DFT results

| Compound | Space group | System | Theory | Result |
|---|---|---|---|---|
| wurtzite AlN | P63mc | Be on Al's site next to C on N's site, charge -1, spin 1/2, about C3v symmetry, nucleus: Al with 3 N at 1.89 to 1.93 Å and 1 C at 1.90 Å, 1.9 Å from the atom with the most spin, mean of 3 alike | HSE06 hybrid DFT | quadrupole coupling constant CQ(²⁷Al) -8.86 MHz; electric field gradient asymmetry parameter 0.60; integrated spin magnetization in the atom's Voronoi volume 0.012 electrons; local s-channel spin population (PAW-sphere projection) -0.003 electrons; p-orbital spin population in the atom's PAW sphere -0.001 electrons; integrated d spin density inside the atomic PAW sphere 0.006 electrons |
| α-aluminium oxide | R-3c | Zr_{Al}-Hᵢ complex, charge -1, spin 1/2, about C1 symmetry, nucleus: Al with 6 O at 1.83 to 1.98 Å, 3.66 Å from the atom with the most spin | r2SCAN on HSE06 geometries | quadrupole coupling constant CQ(²⁷Al) -3.06 MHz; integrated spin magnetization in the atom's Voronoi volume 0.002 electrons |